Calculated properties

rhombohedral AlF₃(112̄0)/monoclinic HfO₂(101̄) heterostructure / r2SCAN+rVV10 with HSE06 band edges / valence offset (film less substrate) -4.31 eV / conduction offset (film less substrate) 0.771 eV